PET-MAD-S 1.6 (machine-learned potential) gives Sr2Ca4TeSe2S3 [C2, #5] a formation energy of -2.32 eV per atom.
optB88-vdW predicts that AuSn2 intermetallic [R-3m, #166] (under +0.75% shear between [11-20] and [0001]) has a lowest optical phonon at the zone centre (negative if imaginary) of 82.56 cm⁻¹.
PBEsol0 gives HfZr4S3Se7 [P3m1] (+3% uniaxial strain along [11-20]) a calculated band gap of 1.62 eV.
DFT (PBEsol) gives BaCaZn intermetallic [I4mm, #107] a lowest optical phonon at the zone centre (negative if imaginary) of 78.69 cm⁻¹, a resistivity from phonons at 300 K (in the basal plane) of 42.81 μΩ cm, a resistivity from phonons at 300 K (along c) of 42.92 μΩ cm, an electron-phonon coupling constant λ of 0.471 and an electrons' mean free path at 300 K of 4.489 nm.
HSE06 hybrid DFT predicts that Pb4SeS3 [Pm-3m] (remark: doubtful: it includes the strain energy of another functional's geometry) has an energy of mixing from PbSe and PbS in the Fm-3m structure of 10.47 meV/atom.
PET-OMat-S (machine-learned potential) gives CaLaGa4 [Imm2] (remark: doubtful: it relaxed to a cell whose proportions differ from the given one's by over 8%) a shear modulus (Hill average) of 32.20 GPa, a Young's modulus (Hill average) of 80.30 GPa, a Poisson's ratio (Hill average) of 0.247, a longitudinal speed of sound in a polycrystal of 4.121 km/s, a transverse speed of sound in a polycrystal of 2.389 km/s and an elastic Debye temperature of 279.8 K.
HSE06 hybrid DFT predicts that zinc-blende ZnS [F-43m, #216] (under +3% shear between [110] and [001]) has a calculated band gap of 3.29 eV. Experiment gives unstrained ZnS (β, F-43m) a band gap of 3.6 eV (0 K).
HSE12+SOC gives the titanium molybdenum silicide TiMoSi2 [Immm, #71] a density of states within about 0.2 eV of the Fermi level of 0.403 states/eV per atom and a mean Fermi velocity of 6.716 10⁵ m/s.
DFT (PBEsol) predicts that LaYBi2 intermetallic [R-3m, #166] (+1% (10-10) biaxial strain) has a calculated band gap of 0.00 eV.
optPBE-vdW gives the calcium iridium cobalt silicide CaIrCoSi2 [I-4m2, #119] a volume of 16.2 Å³ per atom.
HSEsol gives Ti2N [P-3m1] (on the lattice of Hf2N) a calculated band gap of 0.00 eV.
DFT-LDA predicts that Y2GeC [R-3m, #166] has a volume of 19.5 Å³ per atom.
DFT (PBEsol) predicts that the barium lead oxide BaPbO3 [R-3, #148] has a static dielectric constant of 15.4.
BLYP gives Zn3CdAl4As4O4 [P1, #1] an electron effective mass of 0.12 electron masses.
WC gives NiAs-type ScTe [P63/mmc, #194] (+2% (11-20) biaxial strain) a density of states within about 0.2 eV of the Fermi level of 0.892 states/eV per atom and a mean Fermi velocity of 2.813 10⁵ m/s.
optB88-vdW gives the tin vanadium oxide SnV2O6 [C2/c, #15] (remark: doubtful: it includes the strain energy of another functional's geometry) a formation energy of -2.34 eV per atom.
MACE-MPA-0 (machine-learned potential) gives Zr3Ru3Ir3AlIn2 [Imm2] a bulk modulus of 195 GPa.
DFT-LDA gives the lanthanum hafnium niobium oxide LaHfNbO6 [P-31c, #163] a calculated band gap of 3.81 eV.
DFT (PBEsol) predicts that Sr2MgGa7 [C222] has a density of states within about 0.4 eV of the Fermi level of 0.290 states/eV per atom, a shear modulus (Hill average) of 32.13 GPa, a Young's modulus (Hill average) of 80.25 GPa, a highest zone-centre vibration of the computed cell of 266.1 cm⁻¹, a Poisson's ratio (Hill average) of 0.249 and a longitudinal speed of sound in a polycrystal of 4.205 km/s.
DFT (PBEsol) gives BeAg2I2Br2 [Fmm2, #42] a volume of 30.5 Å³ per atom.
DFT (PBEsol) gives the cobalt tin silicide Co2SnSi2 [P-3m1, #164] (in the unit cell of Co2AlSi2) a density of states within about 0.2 eV of the Fermi level of 0.345 states/eV per atom.
r2SCAN meta-GGA gives HfZr2GeO8 [C2/m, #12] a bulk modulus of 223 GPa.
r2SCAN meta-GGA gives InAlBSb3 [Pmn21, #31] an electron effective mass of 0.06 electron masses.
PET-OMAD-S (machine-learned potential) gives LaAlSeS [Pm, #6] (+1.6% (001) biaxial strain, out-of-plane dimension fixed) (remark: without LO-TO splitting) a highest zone-center phonon of 287 cm⁻¹.